Computed values

rev-vdW-DF2 gives atomic H adsorbed on bare Pd(111) (coverage 0.95 per nm²) a shortest bond length between an H atom of the adsorbate and an Pd atom of the surface of 1.80 Å.